Computed values

With HSE06, we obtain for the Ga vacancy paired with a S substitutional on N (VGa–SN) in wurtzite gallium(III) nitride (charge 0, spin 1, about C1 symmetry, nucleus: Ga with 4 N at 1.92 to 1.95 Å, 1.93 Å from the atom with the most spin) a quadrupole coupling eQVzz/h of ⁶⁹Ga of 12.1 MHz, a field-gradient asymmetry η of 0.70, a net spin on the atom (in its Voronoi cell) of -0.004 electrons, a net s spin on the atom (in its PAW sphere) of -0.006 electrons, a net p spin on the atom (in its PAW sphere) of -0.011 electrons and a net d spin on the atom (in its PAW sphere) of 0.009 electrons.